With r²SCAN, we obtain for Ni₁₅AlSi₄ (space group No. 123) a volume of 11 Å³ per atom.
Calculations on Sr₂Ag₃ZnGe₄ (space group No. 115) with r²SCAN yield a volume of 21 Å³ per atom.